Simulation summary

Pd3In (Pm-3m) | DFT (PBE) | net spin moment: 0.00 Bohr magnetons per atom